Task: estimate the r2SCAN result for Si on As's site next to a vacancy of B in cubic BAs in F-43m (charge -2) (remark: such values missed their lab check; one k-point can split like atoms by about 0.3 eV).
Answer: initial-state As 3d binding-energy shift from the perfect crystal (one atom 2.5 Å from the defect's centre, the lower in value of 2 sorts there) -1.93 eV, initial-state As 3d binding-energy shift from the perfect crystal (mean over 2 atoms 2.5 Å from the defect's centre, the higher in value of 2 sorts there) -1.83 eV, initial-state As 3d binding-energy shift from the perfect crystal (mean over 2 atoms 3.5 Å from the defect's centre) -0.75 eV, initial-state As 3d binding-energy shift from the perfect crystal (one atom 3.6 Å from the defect's centre) -0.75 eV and initial-state As 3d binding-energy shift from the perfect crystal (mean over 3 atoms 4.2 Å from the defect's centre) -0.48 eV

Task: estimate the r2SCAN result for an arsenic vacancy complexed with aluminum-site silicon (V(As)–Si(Al)) in aluminium arsenide (AlAs) (charge 0) (remark: such values missed their lab check; one k-point can split like atoms by about 0.3 eV).
Answer: initial-state As 3d binding-energy shift from the perfect crystal (mean over 3 atoms 3.1 Å from the defect's centre) 0.12 eV and initial-state As 3d binding-energy shift from the perfect crystal (mean over 6 atoms 4.0 Å from the defect's centre) 0.11 eV